| crystal | space group | case | expt. | theory | computed E_gap [eV] |
|---|---|---|---|---|---|
| Ba4Ge3O10 | I4/mmm, no. 139 | ε_[110] = -1.5%, uniaxial | - | LC-ωPBE | 7.65 |
| HfCoNiSi3 | R3m, no. 160 | (0001) in-plane biaxial strain of -0.5% | - | TM | 0.00 |
| BaYAuTe3 | Cmcm, no. 63 | - | - | HSEsol | 1.14 |
| Pb4S2SeTe | I-4m2 | - | - | DFT (r2SCAN) | 0.43 |
| VCoGe | P63/mmc | -2.4% biaxial strain in the (0001) plane, other dimensions held | - | hybrid DFT (HSE06) | 0.00 |
| Mg3S2Se | Immm, no. 71 | - | - | DFT (LDA) | 1.92 |
| NbMoN | P4/nmm, no. 129 | (001) in-plane biaxial strain of +1% | - | vdW-DF3-opt2 | 0.00 |
| VPd5 | Cmmm, no. 65 | - | - | DFT-PBEsol | 0.00 |
| CdY3C | Pm-3m, no. 221 | in the MgY3C lattice | - | HISS | 0.00 |
| CaSiF6 | Fm-3m, no. 225 | - | - | DD-r2SCANH | 14.33 |
| CN | Pnnm, no. 58 | (010) in-plane biaxial strain of +0.5% | - | DD-r2SCANH | 5.61 |
| In5N2P2As | Imm2, no. 44 | - | - | hybrid DFT (HSE06) | 0.30 |
| CsPN2 | Fd-3m | - | - | DD-PBE0 | 4.50 |
| PtAs2 | Pa-3, no. 205 | - | band gap = 0.5 eV | hybrid DFT (HSE06) | 0.68 |
| RhPt4Al5 | P4/mmm, no. 123 | in the RhNi4Al5 lattice | - | LAK | 0.00 |
| Rb3KS2 | P-4m2 | - | - | PBE0-1/3 | 4.20 |
| Li2TlAsO4 | I-42m, no. 121 | - | - | TPSSh | 3.57 |
| Al2S3 | Imm2, no. 44 | - | Al2S3 (wurtzite): band gap = 4.1 eV (298 K) | hybrid DFT (HSE06) | 3.05 |
| AgCrO2 | Cmcm, no. 63 | - | AgCrO2 (R-3m): band gap = 1.68 eV | hybrid DFT (HSE06) | 3.14 |
| Al3PAs2 | Imm2, no. 44 | (001) in-plane biaxial strain of +1.5% | - | B3LYP | 2.63 |
| InAlBP3 | Cm, no. 8 | - | - | DD-PBE0 | 1.15 |
| RuPt | P4/mmm, no. 123 | - | - | r2SCAN+SOC | 0.00 |
| ordered PbGe0.5Sn0.5 | P3m1, no. 156 | (0001) in-plane biaxial strain of -0.8% | - | r2SCAN-L | 0.00 |
| Ti4N3 | I4/mmm, no. 139 | - | - | hybrid DFT (HSE06) | 0.00 |